DFT results

formula; system; functional; remark; ¹⁷O quadrupole coupling constant (C_Q) [MHz]; EFG tensor asymmetry
InGaZnO4 in the amorphous state; "O atom (bonded to 1 In, 2 Ga and 1 Zn; 2.70 Å from the defect) at interstitial H (charge -1; as H on metal; nearest metals Ga at 1.6 Å, Zn at 1.8 Å, Ga at 2.9 Å, In at 3.0 Å and Ga at 3.2 Å)"; r2SCAN; "such values missed their lab check; a learned potential made the glass; usually not the lowest form at this charge"; -2.56; 0.56